formula & system & method & remark & κ$_{lat}$ perpendicular to c at 300 K [W/m·K] & lattice thermal conductivity along the c axis at 300 K [W/m·K] \\
\hline
4H-SiC & niobium-for-silicon substitution (NbSi), 4H, Si(k) site, neutral charge state, 1 unpaired electron, defect concentration 1 × 10²⁰ cm⁻³ & HSE06 (partly with r2SCAN force constants) + T-matrix and Boltzmann transport & the same calculation in r2SCAN missed its lab check; leaves out scattering by the defect's spin or reorientation; rough, as its electronic state depends on the k-points; the force constants are rough & 133 & 122 \\